r2SCAN meta-GGA run on N₁₈Na₂Ti₁₅ in P-31m, #162 finished: bulk modulus = 180 GPa
r2SCAN meta-GGA run on HfN₃Ta in I4/m, #87, nonmagnetic calculation finished: average volume per atom = 13.8 Å³/atom
DFT-LDA run on Zr4IrPt3Au4 in Amm2 finished: enthalpy of formation = -0.87 eV atom⁻¹
r²SCAN+rVV10 run on As₂CsPTh₂ in P3m1, #156 finished: calculated direct band gap = 1.10 eV
r2SCAN meta-GGA run on Ca2AlZr3N4 in P63/mmc (remark: the magnetic order is undecided) finished: maximum atomic magnetic moment μ_max = 0.12 μB, saturation magnetic polarisation J_s = 0.03 T, unsigned degree of spin polarisation at E_F = 0.00 %
r2SCAN meta-GGA run on KNi₁₀Si₅ in P4/m, #83 finished: bulk modulus = 65 GPa
r2SCAN meta-GGA run on PdY in P2₁3, #198, (110) slab (remark: perhaps lowered by a distortion) finished: γ_surf = 1.01 J m-2
RPBE run on ClI₂La in Cmcm, #63, compare: mixture finished: V_0 (RPBE) = 74.03 Å³/atom, ΔE_f (RPBE) = -1.803 eV atom⁻¹